[SevenNet-0 (machine-learned potential)] Rb₂FBr (P4/mbm, tetragonal): heat of formation = -2.2 eV/atom
[DFT (PBE)] Si₄Ge₃Sn (Pm, monoclinic), neutral interstitial silicon, under +0.75% of biaxial strain in the (100) plane (on the ordered crystal's own axes), 32-atom cell, from the pure elements: defect formation enthalpy ΔH_f = 2.9 eV
[DFT (PBE)] Fe3Co2Ni (P4/mmm), Cu substituting for Ni, 1 in 4: unit-cell edge length a = 2.882 angstrom, lattice parameter c = 8.354 angstrom, mean dopant–neighbour distance over the 8 closest atoms = 2.487 angstrom, lattice volume change on a per-atom basis = 0.330 %
[DFT (PBE)] SnSi₂Ge₃ (100) (I4̄m2, tetragonal), 6.1 Å film, hydrogen-capped: electron affinity (EA) = 3.4 eV
[DFT (PBEsol)] MoReS₂Te₂ (Imm2, orthorhombic), phosphorus on the sulfur site (next to 1 Mo and 2 Re), 25% P: density of states N(E) averaged over approximately E_F ± 0.4 eV = 0.510 states/eV per atom
[MACE-MPA-0 (machine-learned potential)] MgHgZnTe₃ (Imm2, orthorhombic): V/N = 34 Å³ per atom
[rSCAN] cubic diamond (C), (110) surface plane, 5.1 Å film, hydrogen-capped: electron affinity (EA) = 0.9 eV
[DFT (PBEsol)] RhPtO₄ (010) (Cmmm, orthorhombic), 12.8 Å film: density of states N(E) averaged over approximately E_F ± 0.2 eV = 0.609 states/eV per atom
[DFT (PBE)] Au₂Ge₂Te₅ (112̄0) (P3̄m1, trigonal), 6.3 Å film: average distance from each atom to its closest neighbor = 2.726 angstrom, distance between the top and bottom atomic planes of the slab = 4.503 angstrom, minimum nearest-neighbour distance = 2.654 angstrom
[DFT (PBE)] L12 NiAu3 (Pm-3m), (111) surface, 9.1 Å film: E_vac − E_F = 5.2 eV
[DFT (PBE)] CdZnSb₃I (010) (Cc, monoclinic), 10.0 Å film: ionization potential (IP) = 4.6 eV
[DFT-LDA] TiSnSe₄ (C2/m, monoclinic), freestanding sheet, 2 layers: E_vac − E_F = 6.0 eV